Calculated properties

1. rubidium strontium tin telluride Rb2SrSnTe4 (I-42m): PBEsol shear modulus (Hill average) 5.01 GPa, Young's modulus (Hill average) 13.63 GPa, elastic constant C11 29.52 GPa, elastic constant C12 5.14 GPa, elastic constant C13 9.59 GPa
2. tungsten molybdenum nitride W7MoN8 (P2), neutral W monovacancy (site 3 of 4), relative to the pure elements, supercell of 32 atoms: HSE06 (remark: doubtful: it includes the strain energy of another functional's geometry) formation energy -2.8 eV
3. palladium mercury selenide Pd5HgSe (P4/mmm), neutral Pd monovacancy (12-fold site), relative to the pure elements, supercell of 28 atoms: r²SCAN formation energy 1.1 eV
4. Cl4F2PdRb2 (C2/m), Cu dopant on a Pd site, substituted fraction x = 1/4: r²SCAN net spin moment of the cell 1.004 μB, largest spin moment on one atom 0.616 μB
5. Fe2Pt5Pd5 intermetallic (C2/m), neutral Fe-on-Pt antisite (next to 2 Fe, 7 Pd and 3 Pt), relative to the pure elements, supercell of 36 atoms: TM (remark: doubtful: it includes the strain energy of another functional's geometry) formation energy 0.1 eV
6. AsSc3Se2(010) slab (C2/m), 11.5 Å thick film: PBEsol density of states within about 0.2 eV of the Fermi level 0.631 states/eV per atom
7. Ge2Ru3Sc3Si (P-62m), neutral interstitial H atom, 27-atom host supercell: HSEsol density of states within about 0.4 eV of the Fermi level 0.217 states/eV per atom
8. calcium ruthenium iridium silicide Ca2RuIr3Si4 (P-4m2), La dopant on a Ca site, substituted fraction x = 1/8: PBEsol substitution energy -0.7 eV